DFT results

crystal & symmetry & method & remark & result \\
\hline
4H-SiC, doped with 10^16.1 cm⁻³ B, grown at 1600 °C with anion share 1 & - & VASP (PBEsol) & - & base-10 logarithm of the hole concentration per cm³ 16.00; acceptor ionization energy 0.160 eV; log₁₀(solubility/cm⁻³) 19.30; supersaturation Δμ -1.35 eV \\
Ca12MgO13 & R-3 & r²SCAN+rVV10 & - & formation energy per atom -3.23 eV atom⁻¹ \\
Zr in Cu at 244 °C and −1.5 GPa & - & PBEsol & positive pressure is hydrostatic tension & solute–vacancy pair binding energy (E_bind) 0.366 eV; solute relaxation volume (ΔV_rel) 11.3 Å3 \\
La2Au & Pnma & r²SCAN & - & mean atomic volume 30.6 Å3/atom \\
Pt3Bi4Te2 & P31m & rev-vdW-DF2 & - & volumetric mass density 11.58 g/cc; decomposition energy (negative if stable) 15 meV/atom; density of states at the Fermi level 0.42 per eV per atom \\
Si: the Si(001) surface with 1 B, 2 P and 1 H added, structure 590a42 & - & our DFT code (PBEsol) & - & energy difference ΔE with respect to the starting configuration -1.94 eV \\
NaNi2Si2 & I4/mmm & r²SCAN & - & total magnetic moment per atom 0.00 μB per atom \\
Be/Te co-doped GaAs (Be: 10^20.7 cm⁻³, Te: 10^18.2 cm⁻³, growth temperature: 900 °C, anion share: 0.77) & - & HSE (33% exact exchange) defect energies in mass action & in holes, at the solubility limit & common logarithm of the doping limit per cubic centimetre 19.76 \\